According to PBEsol+DMFT, TiRhCoCu [No. 216] has a calculated band gap of 0.00 eV.

According to HSEsol, Mg2ScTaO6 [No. 146] has a calculated band gap of 5.94 eV.